Simulation summary

At the hybrid DFT (HSE06) level, a Ge dangling bond (backed by three Ge) with added H near the interface of nitrided GeO2 on Ge(001) (distance from interface 2 into the Ge: 0.9 Å) (remark: one site in one model; a lower structure may be missing; not checked against measurements) shows an E$_{bind}$ (E$_{F}$ at Ge VBM, relative to interstitial H at 7.2 Å depth in Ge, positive = bound) of 1.84 eV, an energy released on capture of an interstitial H atom from 7.2 Å inside the Ge with the Fermi level midway between the VBM and CBM of Ge of 1.91 eV and an energy gained on trapping H from an interstitial site 7.2 Å deep in the Ge with E$_{F}$ at the bottom of the Ge conduction band of 1.27 eV.